DFT results

| crystal | symmetry | method | calculated band gap [eV] | measured |
|---|---|---|---|---|
| WS2 | P63/mmc, hexagonal | GW (G0W0 from LDA) | 1.4 | band gap 1.35 eV (indirect) |